RuO₄ on an isolated monolayer of MoS₂, associative (non-dissociative) adsorption at 0.72 nm⁻² | r2SCAN+rVV10 | minimum non-bonding separation of adsorbate Ru from surface S: 3.77 angstrom | maximum change in Ru–O bond length upon adsorption: 0.004 angstrom